First-principles data

Formula  Space group  Case  Method  Remark  Result
K<sub>2</sub>NaMgH<sub>5</sub>  P4/nmm  element: Na, temperature: 600, vacancies: 2  PET-MAD, by classical dynamics  an upper limit  base-10 logarithm of the sodium tracer diffusivity D* (or its upper bound) at 600 K and 2% vacancies on the Na sublattice, by MD using a universal MLIP -5.35 cm²/s; log₁₀ Na-ion conductivity (or upper bound) at 600 K with 2% Na vacancies from MD with a universal interatomic potential -1.07 S/cm
NaZnAlF<sub>6</sub>  Imma  element: Na, temperature: 600, vacancies: 2  PET-MAD, by classical dynamics  an upper limit  base-10 logarithm of the sodium tracer diffusivity D* (or its upper bound) at 600 K and 2% vacancies on the Na sublattice, by MD using a universal MLIP -6.40 cm²/s; log₁₀ Na-ion conductivity (or upper bound) at 600 K with 2% Na vacancies from MD with a universal interatomic potential -1.96 S/cm
NaGaAlF<sub>7</sub>  Imma  element: Na, temperature: 600, vacancies: 2  PET-MAD, by classical dynamics  an upper limit  base-10 logarithm of the sodium tracer diffusivity D* (or its upper bound) at 600 K and 2% vacancies on the Na sublattice, by MD using a universal MLIP -6.38 cm²/s; log₁₀ Na-ion conductivity (or upper bound) at 600 K with 2% Na vacancies from MD with a universal interatomic potential -2.01 S/cm
NaGa<sub>2</sub>F<sub>7</sub>  Imma  element: Na, temperature: 600, vacancies: 2  PET-MAD, by classical dynamics  an upper limit  base-10 logarithm of the sodium tracer diffusivity D* (or its upper bound) at 600 K and 2% vacancies on the Na sublattice, by MD using a universal MLIP -6.74 cm²/s; log₁₀ Na-ion conductivity (or upper bound) at 600 K with 2% Na vacancies from MD with a universal interatomic potential -2.40 S/cm
Na₃TbCl₆  P3̄c1, No. 165  element: Na, temperature: 600, vacancies: 2  PET-OMat, by classical dynamics  -  base-10 logarithm of the sodium tracer diffusivity D* (or its upper bound) at 600 K and 2% vacancies on the Na sublattice, by MD using a universal MLIP -4.68 cm²/s; log₁₀ Na-ion conductivity (or upper bound) at 600 K with 2% Na vacancies from MD with a universal interatomic potential 0.01 S/cm; activation energy of sodium self-diffusion with 2% vacancies on the sodium sublattice from molecular dynamics with a universal machine-learning interatomic potential 0.23 eV